Within r2SCAN, a dangling O bond (one Si back-bond) in the near-interface region of SiO$_{2}$ on Si(110) (5.7 Å into the amorphous SiO2 from interface 1, total charge 0, reaction: O-H + H′2 → O-H′ + HH′) (remark: one path at one site in one model; the same calculation in HSE06 missed its lab check) is found to have an initial-state energy relative to the isolated neutral passivated site and gas-phase H$_{2}$ of 0.03 eV, a relative energy of the transition structure (zero: neutral passivated defect alone + gaseous H$_{2}$) of 2.76 eV and a product-state energy referenced to the isolated neutral passivated defect and gaseous H$_{2}$ of 0.03 eV.

Within HISS, the silicon dangling-bond defect with one germanium, one oxygen and one silicon neighbor close to the interface of SiO$_{2}$ on Si$_{0.5}$Ge$_{0.5}$(001) strained to the silicon lattice constant (0.7 Å into the Si0.5Ge0.5 from interface 2, total charge 0, reaction: Si-H + H′2 → Si-H′ + HH′) (remark: one path at one site in one model; the reactants have a lower arrangement; the same calculation in HSE06 missed its lab check) is found to have an initial-state energy relative to the isolated neutral passivated site and gas-phase H$_{2}$ of 0.67 eV.

an Hf2=O• dangling bond near the a-HfO$_{2}$/1L WS$_{2}$ interface (1.2 Å into the amorphous HfO2 from interface 1, total charge 0, reaction: O-H + H′2 → O-H′ + HH′) was studied in r2SCAN+rVV10 (remark: one path at one site in one model; not checked against measurements), where its initial-state energy relative to the isolated neutral passivated site and gas-phase H$_{2}$ equals 0.10 eV, its relative energy of the transition structure (zero: neutral passivated defect alone + gaseous H$_{2}$) equals 1.40 eV and its product-state energy referenced to the isolated neutral passivated defect and gaseous H$_{2}$ equals 0.10 eV.

Within r2SCAN, an N-Ga3 dangling bond near the polar GaN/SiO$_{2}$ interfaces (0.8 Å into the GaN from interface 2, the N face, (000-1), of GaN against SiO2, total charge 0, reaction: N-H + H′2 → N-H′ + HH′) (remark: one path at one site in one model; not checked against measurements) is found to have an initial-state energy relative to the isolated neutral passivated site and gas-phase H$_{2}$ of -0.03 eV, a relative energy of the transition structure (zero: neutral passivated defect alone + gaseous H$_{2}$) of 2.10 eV and a product-state energy referenced to the isolated neutral passivated defect and gaseous H$_{2}$ of -0.03 eV.